DFT results

When interstitial H in ZnAl2Te4 [Pc] is calculated with the study of a defect (r2SCAN, against HSE06's band edges), the defect formation energy at mid-gap under the most favorable growth conditions is 1.47 eV.

We ran the study of a defect (r2SCAN, against HSE06's band edges) on phosphorus on the sulfur site in KLiS [P4/nmm] and found that its defect formation energy at mid-gap under the most favorable growth conditions is 0.98 eV.